In2Al3N5 in R3m, +2% biaxial strain in the (0001) plane, other dimensions held / HSE06 / calculated band gap 2.1 eV
monoclinic As5 B3 Ga1 In1 in No. 8 / HISS+SOC / calculated band gap 1.0 eV
rhombohedral Ag1 Sc1 Se1 Te1 in No. 166, at a pressure of 1 GPa / MN12-L / calculated band gap 1.2 eV
K4H2ClBr in P2/m, +3% biaxial strain in the (001) plane, other dimensions held / DD-RSH-CAM / calculated band gap 6.5 eV